Computed values

With GGA-PBE, we obtain for BaSrZrRuO<sub>6</sub> (F-43m) (remark: doubtful: it includes the strain energy of another functional's geometry) a mixing energy relative to Sr<sub>2</sub>ZrRuO<sub>6</sub> and Ba<sub>2</sub>ZrRuO<sub>6</sub> in the I4/m structure of 7.619 meV per atom.